At the HSE06 level, Ba on the Al site (BaAl) in Al₄Sb₃As (space group No. 215) (chemically ordered alloy) (remark: not converged with the cell's size; spin-orbit coupling matters here, and is left out; a charge may not be stable; not checked against measurements) shows a trap level E_t − E_v (+/0) of 0.07 eV and a trap depth E_c − E_t (+/0) of 1.36 eV. At the transition-state theory with Eckart tunneling on ωB97M-V//ωB97X-D3(BJ) level, the gas-phase protonolysis RuOF₄ + (CH₃)₃CNH₂ → RuO((CH₃)₃CNH)F₃ + HF (remark: this method missed its lab check on rates; overstated, as the saddle lies below the reactants) shows a log10 of the per-collision reaction probability at 100 °C in the high-pressure limit of -0.1, a log10 of the per-collision reaction probability at 200 °C in the high-pressure limit of -0.7, a log10 of the per-collision reaction probability at 300 °C in the high-pressure limit of -1.5 and a log10 of the per-collision reaction probability at 400 °C in the high-pressure limit of -2.1.